Within r2SCAN+rVV10, CrTeS (P3m1, no. 156) is found to have a width of hyperbolic range of 0.19 eV and a mean interband ε2 from 800 to 2500 nm of 13.

Within r²SCAN, NiRh2Pt (P4/mmm, no. 123) is found to have a width of hyperbolic range of 0.00 eV and a mean interband ε2 from 800 to 2500 nm of 66.

Ca3Ni4Al2 (C2/m, no. 12) was studied in r²SCAN, where its width of hyperbolic range equals 0.00 eV and its mean interband ε2 from 800 to 2500 nm equals 28.

Within r²SCAN, Mg2Ti (P-3m1) is found to have a width of hyperbolic range of 0.08 eV and a mean interband ε2 from 800 to 2500 nm of 59.

Within r²SCAN, CaPd3Cu2 (P6/mmm, no. 191) is found to have a width of hyperbolic range of 0.00 eV and a mean interband ε2 from 800 to 2500 nm of 29.

Within r²SCAN, CaRh5P2 (Immm, no. 71) is found to have a width of hyperbolic range of 0.00 eV and a mean interband ε2 from 800 to 2500 nm of 42.

CuInSn (C2/m) was studied in r²SCAN, where its width of hyperbolic range equals 0.00 eV and its mean interband ε2 from 800 to 2500 nm equals 81.

Within r²SCAN, La2RhAu3Zn4 (P-4m2, no. 115) is found to have a width of hyperbolic range of 0.00 eV and a mean interband ε2 from 800 to 2500 nm of 48.

RhPt3Ga2 (Pmc21, no. 26) was studied in r²SCAN, where its width of hyperbolic range equals 0.00 eV and its mean interband ε2 from 800 to 2500 nm equals 45.

Mg7Ni2Cu2 (C2/m, no. 12) was studied in r²SCAN, where its width of hyperbolic range equals 0.00 eV and its mean interband ε2 from 800 to 2500 nm equals 43.

CaSnP (P4/nmm, no. 129) was studied in r2SCAN+rVV10, where its width of hyperbolic range equals 0.49 eV and its mean interband ε2 from 800 to 2500 nm equals 5.9.

Within r²SCAN, ScZr2In (I4/mmm, no. 139) is found to have a width of hyperbolic range of 0.00 eV and a mean interband ε2 from 800 to 2500 nm of 35.

Mg4InSn3 (Pmmm, no. 47) was studied in r²SCAN, where its width of hyperbolic range equals 0.30 eV and its mean interband ε2 from 800 to 2500 nm equals 24.

Ca6AgIn (I4/mmm, no. 139) was studied in r²SCAN, where its width of hyperbolic range equals 0.00 eV and its mean interband ε2 from 800 to 2500 nm equals 28.

Within r²SCAN, Ca2PdSi (Amm2, no. 38) is found to have a width of hyperbolic range of 0.22 eV and a mean interband ε2 from 800 to 2500 nm of 10.

beta-SrSi2 was studied in r²SCAN, where its width of hyperbolic range equals 0.00 eV and its mean interband ε2 from 800 to 2500 nm equals 32.

ScZr2Rh (P4mm) was studied in r²SCAN, where its width of hyperbolic range equals 0.00 eV and its mean interband ε2 from 800 to 2500 nm equals 43.

Ba2Pd4AuSn3 (P-4m2, no. 115) was studied in r²SCAN, where its width of hyperbolic range equals 0.00 eV and its mean interband ε2 from 800 to 2500 nm equals 33.

Mg2InSn (P4/mmm, no. 123) was studied in r²SCAN, where its width of hyperbolic range equals 0.00 eV and its mean interband ε2 from 800 to 2500 nm equals 24.

Sr4NTe2 (I4/mmm) was studied in r2SCAN+rVV10, where its width of hyperbolic range equals 0.09 eV and its mean interband ε2 from 800 to 2500 nm equals 6.6.

Within r²SCAN, Sc2In3Ga3 (Pmmm, no. 47) is found to have a width of hyperbolic range of 0.00 eV and a mean interband ε2 from 800 to 2500 nm of 35.

Within r²SCAN, Sc2MgPd (P4/mmm, no. 123) is found to have a width of hyperbolic range of 0.00 eV and a mean interband ε2 from 800 to 2500 nm of 34.

Within r²SCAN, CePdAl (P-62m) is found to have a width of hyperbolic range of 0.00 eV and a mean interband ε2 from 800 to 2500 nm of 39.

Within r²SCAN, Sr2AgIn5 (Cmcm, no. 63) is found to have a width of hyperbolic range of 0.00 eV and a mean interband ε2 from 800 to 2500 nm of 41.